Computed values

r²SCAN run on InZn2Ca2 (space group Immm, orthorhombic) finished: volume = 24.2 Å^3/atom
r²SCAN run on ordered In0.5Ga0.5As (space group Pmn2_1, orthorhombic) (remark: without LO-TO splitting) finished: top zone-centre optical mode = 251 cm^-1